Simulation summary

According to PBE0@PBE, orthorhombic zinc silicon nitride has a calculated minimum direct band gap of 5.907 eV.
Experiment gives unstrained CdSe (P63mc) a band gap of 1.74 eV (300 K). According to HSE, wurtzite CdSe [P63mc] (+1.5% biaxial strain in the (0001) plane) has a calculated minimum direct band gap of 1.580 eV.